Computed values

r2SCAN ΔSCF on r2SCAN+rVV10 geometries gives a surface Ti atom (bonded to 5 N, and to O of the adsorbate; 0.1 Å below the adsorbate-free surface's top heavy atom) beside intact adsorbed iPrOH on bare TiN(100) (coverage 0.86 per nm²) (remark: its lab check passed, but had no case like this) a XPS chemical shift of Ti 2p3/2 from the substrate component of 0.17 eV, an initial-state contribution to the substrate-referenced titanium 2p3/2 binding-energy shift of 0.27 eV and a final-state component of the Ti 2p3/2 CLS (referenced to the substrate line) of -0.10 eV.
RPBE ΔSCF on r2SCAN+rVV10 geometries gives a surface Ti atom (bonded to 8 Si, and to Cl of the adsorbate; 0.1 Å above the adsorbate-free surface's top heavy atom) beside reacted SiMe3Cl (split into C3H9Si (on Si and Ti) and Cl (on Ti)) on bare, unpassivated (001) surface of the C54 polymorph of TiSi₂ (coverage 0.64 per nm²) (remark: its lab check passed, but had no case like this; the thin slab distorts; the surface is metastable, as it has a lower form; other products may be lower) a XPS chemical shift of Ti 2p3/2 from the substrate component of 0.87 eV.
PBEsol ΔSCF on r2SCAN+rVV10 geometries gives a surface Ti atom (bonded to 6 O; 1.5 Å below the adsorbate-free surface's top heavy atom) beside the adsorbed product of the step O-H* + MoO2Cl2 → O-MoO2Cl* + HCl on anatase TiO₂(001) hydroxylated to 4.7 terminal OH groups/nm² (coverage 0.78 per nm²) (remark: its lab check passed, but had no case like this; the real surface's full reconstruction is left out; the product may have lower forms; less sure for a transition metal in a compound) a XPS chemical shift of Ti 2p3/2 from the substrate component of -0.05 eV.